Simulation summary

[r²SCAN] amorphous InGaZnO4 of low density (4.75 g/cm³), H atom (neighbours Ga at 1.60 Å (which has 3 O), In at 2.33 Å (4 O); nearest O at 2.74 and 2.78 Å) at an O vacancy holding one H (charge 0; as H on metal; the missing O was bonded to 2 In and 1 Ga; nearest metals Ga at 1.8 Å, In at 2.3 Å, Zn at 2.9 Å, In at 3.0 Å and Ga at 3.1 Å) (remark: a learned potential made the glass; this form is never the stable one in HSE06): l = 0 component of the spin population in the atom's PAW augmentation sphere = 0.002 electrons